Calculated properties

According to HSE, Ca2Bi2O5 in P-1 has a computed E_gap of 3.88 eV.
At the r²SCAN level, a dilute S solute in Hf4GaN2 in Cmcm shows a ΔH_sol(S on N site) of -1.87 eV, an E_sol(S_N) at the solubility limit of 1.14 eV and a S_N defect relaxation volume ΔV_rel of 11.8 Å^3.
According to r²SCAN, the (10-11) surface of MoNi15Si24 in P3m1 (no spin) has an E_surf of 1.66 J/m2.
According to r2SCAN+rVV10, the lithium tin telluride LiSn₄Te₅ in C2/m has a mean atomic volume of 29.9 A^3/atom.